First-principles data

adsorbate-free Pt(111), one impact of a neutral 14.3 eV Xe atom, projectile launched 45° from the normal, aimed to miss one top-layer platinum atom by 0.89 Å and another by 1.11 Å, 0 K substrate, depths taken from the highest host atom, negative above it | r²SCAN molecular dynamics (remark: one trajectory, not a mean) | instantaneous depth of the bombarding particle 87.8 fs into the trajectory -1.78 angstrom | instantaneous depth of the bombarding particle 95.7 fs into the trajectory -1.80 angstrom | instantaneous depth of the bombarding particle 140.4 fs into the trajectory -2.53 angstrom | instantaneous depth of the bombarding particle 182.4 fs into the trajectory -3.35 angstrom | instantaneous depth of the bombarding particle 203.4 fs into the trajectory -3.76 angstrom | instantaneous depth of the bombarding particle 245.5 fs into the trajectory -4.57 angstrom
adsorbate-free W(100), one impact of a neutral 25 eV He atom, 0° off-normal, 0 K slab, initial line of flight 1.41 and 1.74 Å from two W atoms of the top layer, depth z positive into the slab from the outermost host atom | r²SCAN molecular dynamics (remark: one trajectory, not a mean) | instantaneous depth of the bombarding particle 0.4 fs into the trajectory -3.22 angstrom | instantaneous depth of the bombarding particle 2.3 fs into the trajectory -2.57 angstrom | instantaneous depth of the bombarding particle 4.1 fs into the trajectory -1.92 angstrom | instantaneous depth of the bombarding particle 6 fs into the trajectory -1.27 angstrom | instantaneous depth of the bombarding particle 8 fs into the trajectory -0.63 angstrom | instantaneous depth of the bombarding particle 10.1 fs into the trajectory 0.02 angstrom